B20 NiSi [P213], (001) surface, 6.7 Å film by DFT (PBEsol) -> electron work function 4.69 eV; vs observed: NiSi (Pnma): work function = 4.82 eV
B27 TiSi (010), 5.4-Å-thick slab by DFT (PBE) -> electron work function 4.16 eV
NbW2Mo2 (010) [#69], 4.5-Å-thick slab by DFT (PBEsol) -> electron work function 4.61 eV
NbSiAs (100) [#129], 5.2-Å-thick slab by DFT (PBEsol) -> electron work function 4.59 eV
NiTi2 (111) [#225], 16.9-Å-thick slab by DFT (PBE) -> electron work function 2.97 eV
Ta2Ga3, film, in (100) orientation,, film thickness ~10 Å, {310}-oriented with respect to the parent cubic axes by DFT (PBEsol) -> electron work function 4.28 eV
NbSTe [#160], isolated sheet, 4-layer-thick film by optB86b-vdW (remark: doubtful) -> electron work function 5.10 eV
CoPd (110) [#47], 6.4-Å-thick slab by optB88-vdW -> electron work function 5.18 eV
TaNb2N3, (10-10) film, about 7 Å thick ({11-20} on the underlying hexagonal axes) by DFT (r2SCAN) -> electron work function 4.29 eV
ordered W0.5Mo0.5N (100) [#44], 4.3-Å-thick slab by DFT (PBEsol) -> electron work function 4.33 eV
TaW (010) [#65], 6.9-Å-thick slab by DFT (PBE) -> electron work function 4.81 eV
rock-salt LaSe [Fm-3m], (001) surface, 18.3 Å film by PBE+SOC -> electron work function 2.42 eV
Mn3Sn [P63/mmc], (0001) surface, 8.5 Å film by DFT (r2SCAN) (remark: doubtful) -> electron work function 4.25 eV
ZrN, (10-10) film, about 8 Å thick, with As for the outermost N by DFT (LDA) -> electron work function 5.05 eV
Ti3Ag (111) [#221], 9.3-Å-thick slab by DFT (LDA) -> electron work function 3.95 eV
HfS2, neutral vacancy on the S sublattice in a sheet, simulation box of 36 atoms by DFT (PBE) -> electron work function 4.89 eV